DFT results

compound & symmetry & theory & shear modulus (Hill average) [GPa] & Young's modulus (Hill average) [GPa] & elastic constant C11 [GPa] & elastic constant C12 [GPa] & elastic constant C13 [GPa] & elastic constant C33 [GPa] \\
\hline
IrRuMoO$_{6}$ & P3m1 & PET-OMat-S (machine-learned potential) & 118.7 & 310.3 & 407.4 & 189.5 & 193.6 & 445.7 \\